Calculated properties

a-SiO₂ slab with 4.1 surface OH per nm², reaction O-[C3H9Si]* + HfCpCl3 → O-Hf(C5H5)Cl2* + [C3H9Si]Cl (HfCpCl3 = trichloro(cyclopentadienyl)hafnium) at a full inhibitor layer of (dimethylamino)trimethylsilane (bound by SiMe3(NMe2) + H* → SiC3H9* + C2H7N; 2.8 per nm²), 1.45 nm² cell, gas at 10 Pa; transition-state theory on ωB97M-V//r²SCAN+rVV10 (remark: not checked against measurements; one patch of a glass that a learned potential made; the slab has a lower form; with estimated vibrations); activation energy for reaction out of the adsorbed state from the Arrhenius equation at 250 °C 1.77 eV; log10[k(250 °C)/s⁻¹] for the adsorbed precursor state reacting -5.7; base-10 logarithm of the reverse rate coefficient in s⁻¹ at 250 °C 0.0; log10 of the probability of reaction per gas-surface collision at 250 °C -17.9